Compound & System & Method & Remark & Result \\
\hline
OH-covered m-HfO$_2$($\bar{1}$11) (terminal hydroxyls: 2.3 nm⁻², bridging hydroxyls: 2.3 nm⁻²) & reaction O-H* + RuCp2 → O-Ru(C5H5)* + CpH (RuCp2 = bis(cyclopentadienyl)ruthenium), 1.31 nm² cell, gas at 10 Pa & transition-state theory on r²SCAN+rVV10 & this method missed its lab check on sticking probabilities; an upper limit; the reference surface relaxed to a lower form & log₁₀ of the net reaction rate per surface site (s⁻¹) at 150 °C, side reactions ignored -13.9; log₁₀ of the net reaction rate per surface site (s⁻¹) at 250 °C, side reactions ignored -11.3; log₁₀ of the net reaction rate per surface site (s⁻¹) at 350 °C, side reactions ignored -9.6; log₁₀ of the net reaction rate per surface site (s⁻¹) at 450 °C, side reactions ignored -8.3 \\
uncovered cubic TaN(100) in a distorted form & reaction aniline → NHPh* + H* (by N-H scission, on the surface's metal atoms), 1.54 nm² cell, gas at 10 Pa & transition-state theory on r²SCAN+rVV10 & this method missed its lab check on sticking probabilities; a structure isn't fully relaxed; assumes that the H is carried off; the ideal slab's distortion is peculiar to this cell; with estimated vibrations & log₁₀ of the net reaction rate per surface site (s⁻¹) at 150 °C, side reactions ignored -3.3; log₁₀ of the net reaction rate per surface site (s⁻¹) at 250 °C, side reactions ignored 0.0; log₁₀ of the net reaction rate per surface site (s⁻¹) at 350 °C, side reactions ignored 2.3; log₁₀ of the net reaction rate per surface site (s⁻¹) at 450 °C, side reactions ignored 3.8 \\
wurtzite-type CoO(0001) surface with a bridging OH coverage of 5.7 nm⁻² (model of the native oxide of Co) & reaction O-H* + Ru(EtCp)2 → O-Ru(EtCp)* + EtCpH (Ru(EtCp)2 = bis(ethylcyclopentadienyl)ruthenium) at a full inhibitor layer of butylphosphonic acid (bound by BuPO3H2 → PC4H10O3* + H*; 2.8 per nm²), 1.40 nm² cell, gas at 10 Pa & transition-state theory on rev-vdW-DF2//r²SCAN+rVV10 & not checked against measurements; an unconfirmed saddle; other bonds change too; the separated products may be too high; this method nearly closes the oxide's gap; with estimated vibrations & log₁₀ of the net reaction rate per surface site (s⁻¹) at 150 °C, side reactions ignored -40.2; log₁₀ of the net reaction rate per surface site (s⁻¹) at 250 °C, side reactions ignored -32.7; log₁₀ of the net reaction rate per surface site (s⁻¹) at 350 °C, side reactions ignored -27.6 \\
bare Cu(111) & reaction Ru(PhEt)(Et-chd) → Ru(PhEt)* + Et-chd* (Ru(PhEt)(Et-chd) = (1-ethyl-1,4-cyclohexadiene)(ethylbenzene)ruthenium) at a full inhibitor layer of butanethiol (bound by BuSH → C4H9S* + ½ H2; 6.1 per nm²), less one molecule per cell,, 1.48 nm² cell, gas at 10 Pa & transition-state theory on rev-vdW-DF2//r²SCAN+rVV10 & not checked against measurements; a surface atom is drawn up, over an unknown barrier; from a constrained structure, not a true saddle; its electronic state is in doubt; the final products' energy is unknown; the inhibitors move aside, over an unknown barrier; with estimated vibrations & log₁₀ of the net reaction rate per surface site (s⁻¹) at 150 °C, side reactions ignored -41.1; log₁₀ of the net reaction rate per surface site (s⁻¹) at 250 °C, side reactions ignored -33.1; log₁₀ of the net reaction rate per surface site (s⁻¹) at 350 °C, side reactions ignored -27.7 \\
a-SiO$_2$ with a surface OH coverage of 4.1 per nm² & reaction O-H* + Ru(EtCp)2 → O-Ru(EtCp)* + EtCpH (Ru(EtCp)2 = bis(ethylcyclopentadienyl)ruthenium) at a full inhibitor layer of tris(dimethylamino)(methyl)silane (bound by SiMe(NMe2)3 + H* → SiC5H15N2* + C2H7N; 1.4 per nm²), less one molecule per cell,, 1.45 nm² cell, gas at 10 Pa & transition-state theory on ωB97M-V//r²SCAN+rVV10 & not checked against measurements; one patch of a glass that a learned potential made; the slab has a lower form; with estimated vibrations & log₁₀ of the net reaction rate per surface site (s⁻¹) at 250 °C, side reactions ignored -11.9; log₁₀ of the net reaction rate per surface site (s⁻¹) at 350 °C, side reactions ignored -10.2 \\
pristine W(110) & reaction MoOF4 → MoF4* + O* at a full inhibitor layer of butanethiol (bound by BuSH → C4H9S* + ½ H2; 6.1 per nm²), less one molecule per cell,, 1.48 nm² cell, gas at 10 Pa & transition-state theory on r²SCAN+rVV10 & not checked against measurements; from a constrained structure, not a true saddle; the adsorbed precursor is ionized, so this holds only at about one per cell; the rate leaves out the wait in a deeper state, so may be far too fast; the reference layer relaxed to a lower form; the top may be a constrained point on the way into the layer; with estimated vibrations & log₁₀ of the net reaction rate per surface site (s⁻¹) at 250 °C, side reactions ignored 4.2; log₁₀ of the net reaction rate per surface site (s⁻¹) at 400 °C, side reactions ignored 4.2; log₁₀ of the net reaction rate per surface site (s⁻¹) at 550 °C, side reactions ignored 4.1 \\
hydroxylated w-ZnO(0001) with 5.6 bridging OH nm⁻² & reaction O-H* + Hf(NMe2)4 → O-Hf(NMe2)3* + HNMe2 (Hf(NMe2)4 = tetrakis(dimethylamido)hafnium) at a full inhibitor layer of aniline (bound by aniline + OH* → C6H6N* + H2O; 4.9 per nm²), 1.44 nm² cell, gas at 10 Pa & transition-state theory on HSE06-D3(BJ)//r²SCAN+rVV10 & not checked against measurements; from a constrained structure, not a true saddle; its electronic state is in doubt; the final products' energy is unknown; the polar slab has an unscreened field; with estimated vibrations & log₁₀ of the net reaction rate per surface site (s⁻¹) at 150 °C, side reactions ignored -85.0; log₁₀ of the net reaction rate per surface site (s⁻¹) at 250 °C, side reactions ignored -70.2; log₁₀ of the net reaction rate per surface site (s⁻¹) at 350 °C, side reactions ignored -60.2 \\
a-Ta$_2$O$_5$ with a surface OH coverage of 4.7 per nm² & reaction O-[C5H13O2Si]* + MoCl5 → O-MoCl4* + [C5H13O2Si]Cl at a full inhibitor layer of trimethoxy(propyl)silane (bound by Si(nPr)(OMe)3 + H* → SiC5H13O2* + CH4O; 1.6 per nm²), 1.27 nm² cell, gas at 10 Pa & transition-state theory on r²SCAN+rVV10 & not checked against measurements; an unconfirmed saddle; one patch of a glass that a learned potential made; the slab has a lower form; with estimated vibrations & log₁₀ of the net reaction rate per surface site (s⁻¹) at 250 °C, side reactions ignored -6.0; log₁₀ of the net reaction rate per surface site (s⁻¹) at 400 °C, side reactions ignored -4.8; log₁₀ of the net reaction rate per surface site (s⁻¹) at 550 °C, side reactions ignored -4.0 \\
pristine Mo(110) & reaction MoO2Cl2 → MoO2Cl* + Cl* at a full inhibitor layer of butyltrihydroxysilane (bound by Si(nBu)(OH)3 → SiC4H11O3* + ½ H2; 5.2 per nm²), 1.54 nm² cell, gas at 10 Pa & transition-state theory on rev-vdW-DF2//r²SCAN+rVV10 & not checked against measurements; from a constrained structure, not a true saddle; includes a rearrangement of the surface; the adsorbed precursor is ionized, so this holds only at about one per cell; the inhibitors move aside, over an unknown barrier; the product can fall back, so it assumes a further step that takes 1 s; the reference layer relaxed to a lower form; the top may be a constrained point on the way into the layer; with estimated vibrations & log₁₀ of the net reaction rate per surface site (s⁻¹) at 250 °C, side reactions ignored -24.0; log₁₀ of the net reaction rate per surface site (s⁻¹) at 400 °C, side reactions ignored -21.9; log₁₀ of the net reaction rate per surface site (s⁻¹) at 550 °C, side reactions ignored -20.4 \\
amorphous MoO$_3$ surface bearing 4.1 OH groups per square nanometer, a model of the native oxide on Mo metal & reaction Ru(tmm)(CO)3 → Ru(tmm)(CO)2* + CO (Ru(tmm)(CO)3 = tricarbonyl(trimethylenemethane)ruthenium) at a full inhibitor layer of aniline (bound by aniline + OH* → C6H6N* + H2O; 2.7 per nm²), 1.46 nm² cell, gas at 10 Pa & transition-state theory on HSE06-D3(BJ)//r²SCAN+rVV10 & not checked against measurements; a structure isn't fully relaxed; from a constrained structure, not a true saddle; one patch of a glass that a learned potential made; with estimated vibrations & log₁₀ of the net reaction rate per surface site (s⁻¹) at 150 °C, side reactions ignored -12.2; log₁₀ of the net reaction rate per surface site (s⁻¹) at 250 °C, side reactions ignored -9.8; log₁₀ of the net reaction rate per surface site (s⁻¹) at 350 °C, side reactions ignored -8.2 \\
pristine (100) surface of TiN & reaction [C4H7O]* + MoO2Cl2 → Cl* + [C4H7O]MoO2Cl* at a full inhibitor layer of butanal (bound by butanal → C4H7O* + ½ H2; 5.6 per nm²), 1.78 nm² cell, gas at 10 Pa & transition-state theory on rev-vdW-DF2//r²SCAN+rVV10 & not checked against measurements; from a constrained structure, not a true saddle; its electronic state is in doubt; the top may be a constrained point on the way into the layer; with estimated vibrations & log₁₀ of the net reaction rate per surface site (s⁻¹) at 250 °C, side reactions ignored -8.9 \\
a-Al$_2$O$_3$ with a surface OH coverage of 7.2 per nm² & reaction C5H7O2* + H2O → Hacac + OH* at a full inhibitor layer of acetylacetone (enol) (bound by Hacac + OH* → C5H7O2* + H2O; 3.6 per nm²), 1.11 nm² cell, gas at 10 Pa & transition-state theory on rev-vdW-DF2//r²SCAN+rVV10 & r2SCAN+rVV10 missed its lab check on layers' densities and losses; one patch of a glass that a learned potential made; the loss may only thin the layer; the slab has a lower form; the top comes before the co-reactant splits & log₁₀ of the net reaction rate per surface site (s⁻¹) at 150 °C, side reactions ignored -5.5; log₁₀ of the net reaction rate per surface site (s⁻¹) at 250 °C, side reactions ignored -4.1; log₁₀ of the net reaction rate per surface site (s⁻¹) at 350 °C, side reactions ignored -3.2; log₁₀ of the net reaction rate per surface site (s⁻¹) at 450 °C, side reactions ignored -2.5 \\
pristine Ru(0001) & reaction Ru(EtCp)2 → C14H17Ru* + H* (by C-H scission; Ru(EtCp)2 = bis(ethylcyclopentadienyl)ruthenium) at a full inhibitor layer of 1-hexene (bound by BuCHCH2 → C6H11* + ½ H2; 4.4 per nm²), less one molecule per cell,, 1.57 nm² cell, gas at 10 Pa & transition-state theory on r²SCAN+rVV10 & not checked against measurements; an unconfirmed saddle; assumes that the H is carried off; with estimated vibrations & log₁₀ of the net reaction rate per surface site (s⁻¹) at 150 °C, side reactions ignored 4.0; log₁₀ of the net reaction rate per surface site (s⁻¹) at 250 °C, side reactions ignored 3.2; log₁₀ of the net reaction rate per surface site (s⁻¹) at 350 °C, side reactions ignored 2.5 \\
hydroxylated rutile SnO2(110), with 4.7 terminal OH and 4.7 bridging OH per nm² & reaction O-[C3H9Si]* + MoO2Cl2 → O-MoO2Cl* + [C3H9Si]Cl at a full inhibitor layer of (dimethylamino)trimethylsilane (bound by SiMe3(NMe2) + H* → SiC3H9* + C2H7N; 2.3 per nm²), 1.29 nm² cell, gas at 10 Pa & transition-state theory on rev-vdW-DF2//r²SCAN+rVV10 & not checked against measurements; an unconfirmed saddle; sensitive to the slab's thickness; with estimated vibrations & log₁₀ of the net reaction rate per surface site (s⁻¹) at 250 °C, side reactions ignored -20.9; log₁₀ of the net reaction rate per surface site (s⁻¹) at 400 °C, side reactions ignored -16.3; log₁₀ of the net reaction rate per surface site (s⁻¹) at 550 °C, side reactions ignored -13.3 \\
pristine Co(0001) & reaction C4H10O3P* + H2 → BuPO3H2 + H* at a full inhibitor layer of butylphosphonic acid (bound by BuPO3H2 → PC4H10O3* + ½ H2; 5.4 per nm²), 1.47 nm² cell, gas at 10 Pa & transition-state theory on optB88-vdW//r²SCAN+rVV10 & r2SCAN+rVV10 missed its lab check on layers' densities and losses; the loss may only thin the layer & log₁₀ of the net reaction rate per surface site (s⁻¹) at 150 °C, side reactions ignored -10.1; log₁₀ of the net reaction rate per surface site (s⁻¹) at 250 °C, side reactions ignored -6.8; log₁₀ of the net reaction rate per surface site (s⁻¹) at 350 °C, side reactions ignored -5.2; log₁₀ of the net reaction rate per surface site (s⁻¹) at 450 °C, side reactions ignored -4.1 \\
fully OH-covered 4H-SiC(0001) with one OH on each top Si site & reaction O-H* + Hf(NEtMe)4 → O-Hf(NEtMe)3* + HNEtMe (Hf(NEtMe)4 = tetrakis(ethylmethylamido)hafnium), 1.80 nm² cell, gas at 10 Pa & transition-state theory on ωB97M-V//r²SCAN+rVV10 & r2SCAN+rVV10 missed its lab check on sticking probabilities; on the hexagonally stacked one of this polytype's two terraces & log₁₀ of the net reaction rate per surface site (s⁻¹) at 150 °C, side reactions ignored 3.6; log₁₀ of the net reaction rate per surface site (s⁻¹) at 250 °C, side reactions ignored 2.4; log₁₀ of the net reaction rate per surface site (s⁻¹) at 350 °C, side reactions ignored 1.5; log₁₀ of the net reaction rate per surface site (s⁻¹) at 450 °C, side reactions ignored 0.9 \\
NH$_2$/H-terminated Si(100)-(2×1) (one of each per dimer, all NH$_2$ on the same side of the dimer row) & reaction Mo(CO)6 → MoC6O6(NH2)* (in which the surface's Si-N bond parts, with what it took from the surface in brackets), 1.18 nm² cell, gas at 10 Pa & transition-state theory on HSE06-D3(BJ)//r²SCAN+rVV10 & r2SCAN+rVV10 missed its lab check on sticking probabilities; the product can fall back, so it assumes a further step that takes 1 s; with estimated vibrations & log₁₀ of the net reaction rate per surface site (s⁻¹) at 150 °C, side reactions ignored -12.1; log₁₀ of the net reaction rate per surface site (s⁻¹) at 250 °C, side reactions ignored -12.8; log₁₀ of the net reaction rate per surface site (s⁻¹) at 350 °C, side reactions ignored -13.2; log₁₀ of the net reaction rate per surface site (s⁻¹) at 450 °C, side reactions ignored -13.6 \\